r²SCAN run on (Gd, Ti)-codoped Hf0.5Zr0.5O2 in the antipolar Pbca structure (12.5% and 6.25% cation substitution, respectively, with compensating vacancies at 3.12% of O sites), no applied stress, one SQS realization with cell contents Hf13Zr13Gd4Ti2O62 (remark: not checked against measurements; the polar phase is strongly distorted) finished: energy relative to the polar Pca21 phase = -3.4 meV per formula unit
r2SCAN+rVV10 run on (Y, Ta)-codoped t-ZrO2 (P42/nmc) with dopants on 3.12% and 3.12% of cation sites, respectively, no applied stress, one SQS realization with cell contents Zr30YTaO64 (remark: this method missed its lab check) finished: energy relative to the polar Pca21 phase = 24.0 meV per formula unit
GGA-PBEsol run on monoclinic ZrO2 (P21/c) alloyed with Ga and Ta at 3.12% and 3.12% of the metal sites, respectively, no applied stress, one SQS realization with cell contents Zr30GaTaO64 (remark: not checked against measurements) finished: energy relative to the polar Pca21 phase = -51.9 meV per formula unit
r²SCAN run on antipolar orthorhombic (Pbca) HfO2 with Zr on 75% of the cation sites, with the dopants filling adjacent cation planes in turn, normal to the polar phase's c axis, fully relaxed Zr24Hf8O64 supercell (remark: not checked against measurements) finished: energy relative to the polar Pca21 phase = -11.5 meV per formula unit
GGA-PBEsol run on monoclinic (P21/c) Hf0.5Zr0.5O2 with Y on 6.25% of the cation sites, Ce on 3.12% of the cation sites and compensating vacancies on 1.56% of the O sites, stress-free, one quasi-random Zr15Hf14Y2CeO63 cell (remark: not checked against measurements) finished: energy relative to the polar Pca21 phase = -37.6 meV per formula unit
LDA run on (Lu, Ta)-codoped t-ZrO2 (P42/nmc) with dopants on 12.5% and 12.5% of cation sites, respectively, no applied stress, one SQS realization with cell contents Zr24Lu4Ta4O64 (remark: the same calculation in r2SCAN+rVV10 missed its lab check) finished: energy relative to the polar Pca21 phase = -1.9 meV per formula unit
GGA-PBEsol run on antipolar orthorhombic (Pbca) ZrO2 doped with 25 cat.% Ce, no applied stress, one SQS realization with cell contents Zr24Ce8O64 (remark: not checked against measurements; the polar phase is strongly distorted) finished: energy relative to the polar Pca21 phase = 6.6 meV per formula unit
r²SCAN run on antipolar orthorhombic (Pbca) Hf0.5Zr0.5O2 with Y on 12.5% of the cation sites, Ge on 6.25% of the cation sites and compensating vacancies on 3.12% of the O sites, stress-free, one quasi-random Hf13Zr13Y4Ge2O62 cell (remark: not checked against measurements) finished: energy relative to the polar Pca21 phase = 5.5 meV per formula unit
LDA run on Nb/N co-substituted tetragonal Hf0.5Zr0.5O2 of space group P42/nmc, with Nb on 6.25% of cation sites and N on 3.12% of anion sites, no applied stress, one SQS realization with cell contents Hf15Zr15Nb2O62N2 (remark: the same calculation in r2SCAN+rVV10 missed its lab check) finished: energy relative to the polar Pca21 phase = 36.6 meV per formula unit
GGA-PBEsol run on P21/c ZrO2 co-doped with 3.12% Gd and 3.12% Ga on the cation sublattice, charge-compensated by vacancies on 1.56% of O sites, no applied stress, one SQS realization with cell contents Zr30GdGaO63 (remark: not checked against measurements) finished: energy relative to the polar Pca21 phase = -44.3 meV per formula unit
r2SCAN+rVV10 run on (Gd, Ge)-codoped Hf0.5Zr0.5O2 in the antipolar Pbca structure (6.25% and 3.12% cation substitution, respectively, with compensating vacancies at 1.56% of O sites), no applied stress, one SQS realization with cell contents Zr15Hf14Gd2GeO63 (remark: not checked against measurements) finished: energy relative to the polar Pca21 phase = -11.0 meV per formula unit
r²SCAN run on antipolar orthorhombic (Pbca) ZrO2 with Nd on 12.5% of the cation sites and compensating vacancies on 3.12% of the O sites, stress-free, one quasi-random Zr28Nd4O62 cell (remark: not checked against measurements; the polar phase is strongly distorted) finished: energy relative to the polar Pca21 phase = 5.7 meV per formula unit